DFT results

Ba2Ca3O(O2)4 (C2) | DFT-HSE06 | calculated E_gap 5.40 eV